Computed values

- In₂GaS₃, two-dimensional crystal: PW91 (remark: doubtful: it includes the strain energy of another functional's geometry) mixing energy relative to isostructural InS and GaS sheets 5.822 meV atom⁻¹